Calculated properties

[HSE06-D3(BJ)//r2SCAN+rVV10] (100) surface of β-ZrF4 with one ZrF4 unit added, reaction Zr* + 4 F* + pyridine(g) → ZrF4(py)(g) (py = pyridine) at the added Zr atom (originally bonded to 6 F), cell area 1.54 nm² (remark: not checked against measurements): overall reaction energy per atom removed = 0.57 eV
[r2SCAN+rVV10] ScF3(100) (6-fold coordinated site), reaction Sc* + 3 F* + SiCl4(g) → Sc vacancy + ScF2Cl(g) + SiFCl3(g) at a top Sc atom (originally bonded to 6 F), cell area 1.62 nm² (remark: this method missed its lab check on which materials etch; includes a rearrangement of the surface; the vacancy's form may be peculiar to r2SCAN+rVV10): overall reaction energy per atom removed = 4.13 eV